We ran DFT (r2SCAN) on LuFe$_4$As$_2$ [P4$_2$/mnm] and found that its ΔE$_f$ is -0.4 eV/atom.

We ran r²SCAN+rVV10 on La3GdO [Pm-3m] and found that its cell volume per atom is 28 Å^3/atom.

When IrCuSi$_2$ [C2/c] is calculated with DFT-PBEsol, the theoretical band gap is 0.0 eV.

When a (20$\bar{2}$1)-oriented surface of magnesium polonide [P6$_3$mc] is calculated with DFT (r2SCAN) (remark: perhaps lowered by a distortion), the γ$_{surf}$ is 0.4 J m⁻².

When Ni$_2$CoS$_6$ [Pnnm] is calculated with DFT (r2SCAN), the G is 63 GPa and the E-modulus is 155 GPa.

We ran DFT (r2SCAN) on a (301)-oriented surface of Pd$_8$Si [I4/mmm] and found that its work function is 5.0 eV.

We ran DFT (r2SCAN) on LuFe$_4$B [P6/mmm] and found that its incompressibility is 162 GPa.

When Mn$_3$WO$_6$ [R3] is calculated with r²SCAN+U, the incompressibility is 144 GPa.

When VNi$_6$Al [P4/mmm] is calculated with the RPA on formation and cohesion (on r²SCAN's orbitals), the RPA formation energy is -0.32 eV/atom.

We ran DFT (r2SCAN) on VNi$_3$ [Pmmn] and found that its total magnetic moment per atom is 0.0 Bohr magnetons per atom.

When Cs$_3$BiTe$_3$ [P2$_1$3] is calculated with hybrid DFT (HSE06), the theoretical minimum direct energy gap is 2.22 eV.

We ran DFT (r2SCAN) on a (100)-oriented surface of LiBe$_4$H$_5$(BH$_4$)$_4$ [P$\bar{4}$] and found that its γ$_{surf}$ is 0.3 J m⁻².

We ran PBEsol+DMFT at 600 K with a fixed double counting on HfMn [Pm-3m] and found that its proportion of states on the magnetic ions at the poorer edge of the DMFT band gap, defined as 0 if the gap is absent or set by a broad band is 0.00 % and its mean persistent Mn moment (DMFT) is 1.16 μB.

We ran DFT (r2SCAN) on Cu$_4$WO$_5$ [I4] and found that its ΔE$_f$ is -1.2 eV/atom.

We ran r²SCAN+rVV10 on PdCu$_2$Sb$_2$ [P6$_3$/mmc] and found that its cell volume per atom is 18 Å^3/atom.

We ran PBEsol+DMFT at 600 K with a fixed double counting, paramagnetic on MgTi$_3$C$_2$N$_2$ [R$\bar{3}$m] (double counting: fixed, bands: pbesol, kelvin: 600) and found that its theoretical paramagnetic-phase band gap from dynamical mean-field theory is 0.0 eV, its ratio of the DMFT effective mass to the band mass is 1.05, its DMFT Sommerfeld coefficient C$_{el}$/T per formula unit is 2.6 mJ/(mol K²), its maximum persistent local moment μ$_{loc}$ (one Cartesian component, paramagnetic DMFT) is 0.03 μB and its largest equal-time local moment along one axis in DMFT is 1.48 μB.

We ran anisotropic Eliashberg theory in r²SCAN on beta-divanadium nitride [P$\bar{3}$1m] and found that its anisotropic Migdal–Eliashberg critical temperature T$_c$ calculated with r²SCAN is 1.3 K.

When rock-salt scandium bismuthide [Fm$\bar{3}$m] is calculated with r²SCAN+rVV10, the ΔE$_f$ is -0.9 eV/atom.

When ZnHfO$_3$ [R$\bar{3}$] is calculated with DFT (r2SCAN), the theoretical minimum direct energy gap is 4.86 eV.

When Sn2O [P-1] is calculated with the learned potential PET-MAD, at its own relaxed structure and not DFT's, the V$_0$ (MLIP-relaxed structure) is 24.91 Å^3/atom, the MLIP formation energy (MLIP-relaxed structures) is -0.777 eV/atom and the energy relative to competing phases from a machine-learning potential at its own optimized geometries is 153 meV/atom.

When Sn2MoO4 [P21/c] is calculated with r²SCAN+rVV10, the ρ$_{calc}$ is 6.08 g/cc, the energy above the convex hull of competing phases is 38 meV/atom, the cohesive energy is 5.20 eV/atom and the total DOS at the Fermi energy is 0.06 per eV per atom.

When La2Te3 [Pnma] (no spin) is calculated with r²SCAN+rVV10, the ΔE$_f$ is -1.9 eV/atom. In experiments on La2Te3 (I-43d), the formation enthalpy is -1.626 eV/atom (298 K).

We ran DFT (r2SCAN) on GaGeAs$_2$ [Cm] and found that its total magnetic moment per atom is 0.0 Bohr magnetons per atom.

We ran r²SCAN+rVV10 on LiAl(SO$_3$)$_2$·10H$_2$O [P1] and found that its ΔE$_f$ is -1.3 eV/atom.

When potassium monophosphide [P2$_1$2$_1$2$_1$] is calculated with hybrid DFT (HSE06), the theoretical minimum direct energy gap is 1.81 eV.

When CsNa$_2$YBi$_2$ [Pbcm] is calculated with DFT (r2SCAN), the ΔE$_f$ is -0.7 eV/atom.

When AlRuVO$_5$ [P2/c] is calculated with r²SCAN+U, the total magnetic moment per atom is 0.0 Bohr magnetons per atom.

When a (010)-oriented surface of Pt$_2$MoO$_7$ [P2$_1$/c] is calculated with DFT (r2SCAN), the ionization potential is 7.3 eV.

When Cs$_2$KNbSe$_4$ [P2$_1$2$_1$2$_1$] is calculated with HSEsol, the theoretical band gap is 2.9 eV.

We ran DFT (r2SCAN) on WOsSi$_3$ [I4mm] and found that its total magnetic moment per atom is 0.0 Bohr magnetons per atom.

We ran DFT (r2SCAN) on LiCoAs [P4/nmm] and found that its cell volume per atom is 14 Å^3/atom.

We ran DFT (r2SCAN) on sodium orthostannate [P$\bar{4}$2$_1$c] and found that its total magnetic moment per atom is 0.0 Bohr magnetons per atom.